Within DFT (r2SCAN), Ti3Mn2Si3 (Cmcm, no. 63) is found to have an enthalpy of formation of -0.6 eV per atom.
BaPdNp2S4 (Cmcm, no. 63) was studied in DFT (r2SCAN), where its enthalpy of formation equals -2.0 eV per atom.